{"formula": "Si:P (20 nm, 4×10²⁰ cm⁻³) on Si:B (4×10¹⁸ cm⁻³) annealed for 0.001 s at 1200 °C", "xc": "PBEsol", "distance the dopant is driven in [nm]": 2.25, "R_sheet [Ω/sq]": 253, "inverse slope of the doping profile at the junction [nm/decade]": 0.514, "N_active at the surface [10¹⁹ cm⁻³]": 32.5}